Calculated properties

ordered Rb0.375K0.5Na0.125Br (space group R-3m, no. 166) by r2SCAN+rVV10 -> mean Bader basin volume (Rb) 28.4 Å³, mean Bader basin volume (K) 22.2 Å³, mean Bader basin volume (Na) 11.4 Å³, mean Bader basin volume (Br) 48.3 Å³
Sr2LaCoMnO7 (space group Cm) by r2SCAN+U -> mean Bader basin volume (Sr) 15.3 Å³, mean Bader basin volume (La) 18.0 Å³, mean Bader basin volume (Co) 7.1 Å³, mean Bader basin volume (Mn) 6.8 Å³, mean Bader basin volume (O) 12.2 Å³
MgO6PaSb (space group P-31c, no. 163) by r²SCAN -> mean Bader basin volume (Mg) 4.5 Å³, mean Bader basin volume (Pa) 15.8 Å³, mean Bader basin volume (Sb) 8.8 Å³, mean Bader basin volume (O) 13.8 Å³
GeW3 (space group Pm-3n, no. 223) by r²SCAN -> mean Bader basin volume (W) 15.5 Å³, mean Bader basin volume (Ge) 14.5 Å³
Au2Pd5 (space group C2/c, no. 15) by r²SCAN -> mean Bader basin volume (Pd) 15.1 Å³, mean Bader basin volume (Au) 17.2 Å³
Mg30NiO32Zn (space group P4/mmm, no. 123) by r2SCAN+U -> mean Bader basin volume (Mg) 4.4 Å³, mean Bader basin volume (Zn) 8.5 Å³, mean Bader basin volume (Ni) 8.7 Å³, mean Bader basin volume (O) 13.9 Å³
YbRhB4 (space group Pbam) by r²SCAN -> mean Bader basin volume (Yb) 12.6 Å³, mean Bader basin volume (Rh) 13.9 Å³, mean Bader basin volume (B) 8.3 Å³
Au2CLa6N (space group P2_1/c, no. 14) by r²SCAN -> mean Bader basin volume (La) 24.8 Å³, mean Bader basin volume (Au) 39.3 Å³, mean Bader basin volume (C) 18.6 Å³, mean Bader basin volume (N) 16.3 Å³
rodolicoite (iron phosphate) by r2SCAN+U -> mean Bader basin volume (Fe) 9.8 Å³, mean Bader basin volume (P) 2.8 Å³, mean Bader basin volume (O) 17.6 Å³
AlIr2SbTa2 (space group I-42d, no. 122) by r²SCAN -> mean Bader basin volume (Ta) 15.1 Å³, mean Bader basin volume (Ir) 27.8 Å³, mean Bader basin volume (Al) 6.8 Å³, mean Bader basin volume (Sb) 21.2 Å³
AgGa2Sc6 (space group P4_2/mnm, no. 136) by r²SCAN -> mean Bader basin volume (Sc) 15.7 Å³, mean Bader basin volume (Ag) 28.1 Å³, mean Bader basin volume (Ga) 32.9 Å³
F8Sn2Zr (space group C2/m, no. 12) by r2SCAN+rVV10 -> mean Bader basin volume (Zr) 9.9 Å³, mean Bader basin volume (Sn) 22.4 Å³, mean Bader basin volume (F) 16.0 Å³
C20H18I4N4O2 (space group P-1) by r2SCAN+rVV10 -> mean Bader basin volume (C) 9.8 Å³, mean Bader basin volume (H) 6.3 Å³, mean Bader basin volume (O) 16.9 Å³, mean Bader basin volume (N) 18.2 Å³, mean Bader basin volume (I) 46.0 Å³
C4H8N10O2 (space group P-1, no. 2) by r2SCAN+rVV10 -> mean Bader basin volume (C) 6.4 Å³, mean Bader basin volume (H) 3.3 Å³, mean Bader basin volume (O) 17.5 Å³, mean Bader basin volume (N) 12.6 Å³
beta-tantalum oxynitride (space group P2_1/c, no. 14) by r²SCAN -> mean Bader basin volume (Ta) 9.2 Å³, mean Bader basin volume (O) 11.5 Å³, mean Bader basin volume (N) 11.3 Å³
Mo4Nb5Ta2 (space group C2/m, no. 12) by r²SCAN -> mean Bader basin volume (Ta) 16.6 Å³, mean Bader basin volume (Nb) 16.1 Å³, mean Bader basin volume (Mo) 18.4 Å³